Calculated properties

hafnium zirconate (HfZrO₄) [P2₁], Asᵢ defect, ordered alloy by r²SCAN (remark: the guest may have taken a host atom's site) → QTAIM charge of the As atom with the defect in the -3 charge state -1.30 e
2H-aluminium nitride, Li_Al defect by r²SCAN with HSE06 band edges + a polaron self-interaction correction (remark: such peaks were too low in GaN) → PL band maximum ħω_max for radiative capture of a CBM electron in charge state -1 2.66 eV
diamond cubic elemental silicon [Fd-3m], Au_Si–Fᵢ pair, net spin moment: 2 μB for charge 0, 1 μB for charge -1 by HSE06 (remark: it has rearranged away from the named sites; the spin is unsure; such values missed their lab check) → E(q = 0, R_eq of q = -1) − E(q = 0, R_eq of q = 0) 0.23 eV, E(q = -1, R_eq of q = 0) − E(q = -1, R_eq of q = -1) 0.17 eV
InP (F-43m) with Mg on 3.7% of the In sites (7.3×10²⁰ cm⁻³), periodic array of neutral dopants, at the undoped r2SCAN+rVV10 lattice, no spin-orbit coupling by TASK on r²SCAN geometries (remark: not checked against measurements) → hole Fermi energy (E_v − E_F) with the acceptors replaced by host atoms and their holes compensated by jellium 0.204 eV
a-SiO₂ with a surface OH coverage of 4.1 per nm², reaction O-[C3H9Si]* + Si2Cl6 → O-Si(SiCl3)Cl2* + [C3H9Si]Cl at a full inhibitor layer of (dimethylamino)trimethylsilane (bound by SiMe3(NMe2) + H* → SiC3H9* + C2H7N; 2.8 per nm²), 1.45 nm² of surface per supercell by HSE06-D3(BJ)//r²SCAN+rVV10 (remark: not checked against measurements; an unconfirmed saddle; one patch of a glass that a learned potential made; the slab has a lower form) → TS energy relative to separated reactants 1.58 eV, transition-state energy relative to the adsorbed state 2.22 eV
bare W(110), reaction Mo(NtBu)2(NMe2)2 → Mo(NtBu)2(NMe2)* + NMe2* (Mo(NtBu)2(NMe2)2 = bis(tert-butylimido)bis(dimethylamido)molybdenum) at a full inhibitor layer of ethanol (bound by EtOH → C2H5O* + ½ H2; 6.7 per nm²), less one molecule per cell,, 1.48 nm² cell, gas at 10 Pa by transition-state theory on optB88-vdW//r²SCAN+rVV10 (remark: not checked against measurements; a product has no bond to the surface, and might desorb; its electronic state is in doubt; the product can fall back, so it assumes a further step that takes 1 s; the reference layer relaxed to a lower form; with estimated vibrations) → log10(net TOF / s⁻¹) at 150 °C, without competing reactions -30.3, log10(net TOF / s⁻¹) at 250 °C, without competing reactions -25.8, log10(net TOF / s⁻¹) at 350 °C, without competing reactions -23.7
a vacancy of O at the 180° domain wall on (100) in polar orthorhombic (Pca21) HfO2, with the tetragonal pattern reversed and the polar layers in register, charge +2, defect at (0.25, 0.25, 0.25) of the non-polar parent's cell, 4-fold O site, one defect per 51 Å² of wall by r²SCAN on r²SCAN+rVV10 geometries (remark: not checked against measurements; the wall slides freely from some places; uncorrected for its images' field, which can attract the wall) → defect–domain-wall binding energy (positive = attractive) 0.418 eV
[Fe(C₃H₄N₂)(H₂O)₅]²⁺ complex in water, octahedral, quintet, ligand bound by 1 ring N, protonated at ring N; ligand, in any protonation state: pyrazole by ωB97M-V/SMD//B3LYP-D4 with 12 explicit outer waters → net IAO charge on the outer-sphere waters 0.49 e